Computed values

HSE06 on r²SCAN geometries run on non-crystalline InGaZnO4, O atom (bonded to 1 In and 2 Zn; to 1 In and 3 Zn without the defect; 3.70 Å from the defect) at an O vacancy (charge 0; the missing O was bonded to 1 Ga and 2 Zn; nearest metals Zn at 1.6 Å, Ga at 1.7 Å, Zn at 1.8 Å, Zn at 2.7 Å and Zn at 3.3 Å) (remark: such values missed their lab check; a learned potential made the glass) finished: ¹⁷O quadrupole coupling constant (C_Q) = 4.93 MHz